formula, symmetry, case, functional, remark, result
B on Si's site near the interface of SiO2 on Si0.75Ge0.25(001) strained to Si, -, "1.1 Å into the amorphous SiO2 from interface 1, at a site bonded to 4 O", r²SCAN, one site in one model; shallow levels aren't counted, equilibrium defect charge state across the full band gap of Si0.75Ge0.25 -1 e
non-crystalline In–Ga–Zn oxide with [In]:[Ga]:[Zn] = 10:1:1, -, "Zn atom (bonded to 5 O; 3.07 Å from the defect) at interstitial H (charge +1; as a hydroxyl; nearest metals In at 2.7 Å, In at 2.7 Å, In at 2.9 Å, Zn at 3.1 Å and In at 3.1 Å)", r²SCAN, such values missed their lab check; a learned potential made the glass, ⁶⁷Zn C_Q -28.7 MHz; EFG asymmetry parameter η 0.42
"indium zinc oxide (amorphous, 5 In per 1 Zn)", -, "O atom (neighbours In at 2.09 Å (which has 6 O), In at 2.09 Å (6 O), In at 2.13 Å (6 O)), defect-free, quenched sample 1, 1 eV broadening, energy scale calibrated to ZnO's measured peak", r2SCAN with a full core hole, such values missed their lab check; a learned potential made the glass, O K-edge absorption onset at a cross section of 0.25 Mb 531.25 eV; O K-edge XAS centroid (528–548 eV) 537.99 eV; 1st peak energy in O K-XANES (of 2 peaks) 533.1 eV; absorption peak position E_peak at the O K edge (peak 2 of 2) 537.5 eV
the reaction Al(C2H5)3Cl* + NiCl* → Al(C2H5)2Cl* + Ni(C2H5)Cl* on Al-terminated NiAl(100), -, -, r2SCAN+rVV10//rev-vdW-DF2, this method puts whole depositions too far uphill, reaction energy with each species adsorbed separately -0.88 eV
hydroxylated (101) face of α-cristobalite SiO2 with 4.9 OH nm⁻² present as single silanols, -, "band of the symmetric Mo-Cl stretch of Cl bonded to Mo (one mode per cell) at the reacting site after the step O-MoCl4* + N2H4 → O-MoCl3(NHNH2)* + HCl (earlier: MoCl5 binds at O-H and loses Cl as HCl), 1.6 nm² cell", rev-vdW-DF2, the product may have lower forms, mean length of the bonds involved in the stretch 2.282 angstrom
amorphous SiO2 with one OH group per six Si atoms (Si36O75H6 model), -, "reaction Si-O + CH3OH → Si-OCH3 + H-O of one molecule with one Si-O bond, lowest found in a search over such bonds", rev-vdW-DF2 on r2SCAN+rVV10 geometries, "barely checked against measurements; the glass is a bond-switching model; probably about 0.2 eV too low, to judge by coupled cluster on molecules", transition-state energy relative to the gas-phase molecule and pristine glass 0.21 eV
β-SiC, -, "zinc at the silicon position, net spin 1 μB at charge -1 and 0 μB at charge -2", HISS, such values missed their lab check, Franck–Condon relaxation energy in charge state -1 after a vertical transition from charge state -2 0.44 eV; Huang–Rhys S of the final charge state -1 after a vertical transition at the geometry of charge state -2 9.0; effective vibrational energy ħΩ of the charge -1 state along the -1/-2 configuration coordinate 43 meV; Franck–Condon relaxation energy in charge state -2 after a vertical transition from charge state -1 0.53 eV; Huang–Rhys S of the final charge state -2 after a vertical transition at the geometry of charge state -1 9.4; effective vibrational energy ħΩ of the charge -2 state along the -1/-2 configuration coordinate 51 meV
"Si(100)-(2×1), with one H on each dimer atom", -, "band of the symmetric Ru-C stretch of CH bonded to two C and Ru (mixed with the motion of the slab's own bonds; one mode per cell) at the reacting site after the step Si-H* + Ru(EtCp)(dmpd) → Si-Ru(EtCp)* + Hdmpd (dmpd = 2,4-dimethylpentadienyl), 1.2 nm² cell", GGA-PBEsol, the product may have lower forms, mean length of the bonds involved in the stretch 2.127 angstrom
the reaction CH* → C* + H* on Si-terminated tetragonal WSi2(112) precovered with 4.8 F per nm², -, 1.24 nm² cell, rev-vdW-DF2, the surface itself rearranges, "r(C···H) of the scissile bond in the transition structure 1.85 angstrom; ν_imag of the transition state (magnitude, slab frozen) 682 cm-1; q_ads(TS), net Bader charge -2.04 e; ΔE_ZPE‡ for the forward reaction -0.15 eV"
Si3H8(ad) → SiH3SiHSiH3(ad) + H(ad) on Ni/Si-terminated NiSi(111) precovered with CH2CHCH2 at 1.7 × 10¹⁴ cm⁻², -, 1.16 nm² cell, harmonic transition-state theory on rev-vdW-DF2, this method missed its lab check on clean surfaces' barriers; getting through the layer probably has a higher barrier, "log10 of the forward rate constant in s⁻¹ at 200 °C 11.3; log10 of the forward rate constant in s⁻¹ at 300 °C 11.4; log10 of the forward rate constant in s⁻¹ at 400 °C 11.4; lg(k_rev/s⁻¹) at 300 °C, site-normalised, unit coverages 0.9; log10 of the reactive sticking probability at 300 °C, assuming no blocking by the layer -0.3"
the reaction RhCp(CO)2* → Rh(CO)2* + (Cp)* on Rh(100), -, -, harmonic transition-state theory on rev-vdW-DF2, "this method missed its lab check on barriers; an adsorbate's ring lies on the surface, and has nearly left its metal", log10 of the forward rate constant in s⁻¹ at 200 °C 10.1; log10 of the forward rate constant in s⁻¹ at 300 °C 10.6; log10 of the forward rate constant in s⁻¹ at 400 °C 11.0
Ir–O bond scission of IrO* to Ir* + O* over Ir(100), -, -, r2SCAN+rVV10//rev-vdW-DF2, this method puts whole depositions too far uphill, reaction energy with each species adsorbed separately 0.91 eV
"Ir/Ru/Ir via interface, fcc Ir(111) on both sides, with 7 atomic planes of hcp Ru(0001)", -, "listed from the bottom up, strained by up to 0.4%, close-packed rows parallel, the two leads twinned", RPBE, the same calculation in r2SCAN missed its lab check; an idealized interface, work of adhesion between the ruthenium and the upper iridium 4.63 J m-2
Cu(CH3CH(CH3)NC(CH3)NC(CH3)CH3) adsorbed on Al/Cu-terminated θ-CuAl2(101), -, -, rev-vdW-DF2, -, r(Cu–N) within the adsorbate 1.97 angstrom
Mo, Im-3m, "Ti-F complex (substitutional Ti and off-center substitutional F on two Mo sites), 108-site supercell, 2.07 Å apart, on lattice sites 2.73 Å apart, sharing 1 host neighbour, F beside 3 Mo", RPBE on rescaled r2SCAN geometries, the same calculation in r2SCAN missed its lab check on indium's pairs in Cu and Ag; may include binding to the vacancy beside F, pair binding energy (positive when binding is favorable) 0.369 eV
clean β-Ga2O3(010) slab, -, "C atom (in C2H6Al; bonded to 3 H and Al) of reacted AlMe3 (split into C2H6Al (on Ga and O) and CH3 (on Ga)), coverage 0.73 per nm²", PBEsol ΔSCF on r2SCAN+rVV10 geometries, "its lab check passed, but had no case like this; the surface is metastable, as it has a lower form; other products may be lower", "C 1s core ionization energy (relative to the vacuum level of the surface with no adsorbate, calibrated using one experimental peak) 289.57 eV"
the sublimation Ga2(CH2SiMe3)4(dmae)2(s) → Ga2(CH2SiMe3)4(dmae)2(g) (CH2SiMe3 has SMILES C[Si](C)(C)[CH2-]), -, "molecular crystal, space group C2/c, 2 formula units per primitive cell, hypothetical packing copied from the In analogue", PBE0-D4//rev-vdW-DF2, the same calculation in rev-vdW-DF2 missed its lab check on differences between like compounds, "vibrationless sublimation energy Δ_subE at 0 K 145.8 kJ/mol; ΔH_subl at 298 K (est., static energy less 2RT) 140.8 kJ/mol; D4 contribution to ΔE_sub (static) 172.6 kJ/mol"
the gas-phase dissociative electron attachment e⁻ + Mn(CF3)(CO)5 → Mn(CO)5 + CF3⁻, -, -, PBE0-D3(BJ)//ωB97X-D3(BJ), not checked against measurements, thermodynamic energy threshold E_thr at 0 K 0.68 eV
"aqueous conversion of [Bi(C2H3O2)(OH)(H2O)4]⁺ (pentagonal pyramidal, singlet, ligand bound by 1 carboxyl O) to [Bi(C2H3O2)(OH)(H2O)3]⁺ (pentagonal pyramidal, singlet, ligand bound by 2 carboxyl O)", -, "balanced by liquid water; ligand, in any protonation state: acetate", r2SCAN-D4/SMD//B3LYP-D4 with no outer waters, not checked against measurements, standard ΔG at 25 °C -10.4 kJ/mol
N_O near the Al2O3/Al0.25Ga0.75N(0001) interface, -, "1.0 Å into the amorphous Al2O3 from interface 1, the Ga face, (0001), of Al0.25Ga0.75N against Al2O3, at a site bonded to 2 Al + 1 Ga", TASK, one site in one model; one charge is only metastable; the glass itself may hold the carrier; the defect moves or rebonds away from this site; includes a wider rearrangement of the stack; not converged with the cell's size; the same calculation in HSE06 missed its lab check, "E_t − E_v (+5/+4), Al0.25Ga0.75N -0.69 eV"
interstitial H near the interface of Si3N4 on GaN(1-100), -, "1.3 Å into the amorphous Si3N4 from interface 2, bonded to 1 N at charge +1, bonded to 1 Si at charge -1", HISS, one site in one model; shallow levels aren't counted; its depth differs with its charge, equilibrium defect charge state across the full band gap of GaN 1 e
Ti2CN, I41/amd, "F bound to the N vacancy, F next to 6 Ti", r2SCAN+rVV10 on rescaled r2SCAN geometries, "not checked against measurements; the lowest interstitial has a host atom off its site, which may take a high barrier to reach; in the undisturbed crystal it would dissolve less, bind to vacancies much more strongly and perhaps move faster", "ZPE-uncorrected E_bind(F_i–vacancy) with attraction taken as positive 5.23 eV; trapping energy of interstitial fluorine at the vacancy (positive if trapping is favourable, including r2SCAN zero-point energy) 5.24 eV"
interstitial O near the interface of amorphous HfO2 on amorphous SiO2, -, "4.0 Å into the amorphous SiO2 from interface 1, bonded to 2 O at charge +2, bonded to 3 Hf at charge -2", HSE, one site in one model; the defect moves or rebonds away from this site, "spin-only total magnetic moment of the supercell, charge state 0 0.00 μ_B; shortest bond length of the O atom, to Si, charge state 0 1.603 angstrom; atomic charge of O in the intrinsic atomic orbital basis, charge state 0 -0.91 e"
gaseous WOCl3(thf), -, name: trichlorooxo(tetrahydrofuran)tungsten, ωB97M-V//ωB97X-D3(BJ), not checked against measurements; a ground state's spin is unsure, adiabatic EA 1.68 eV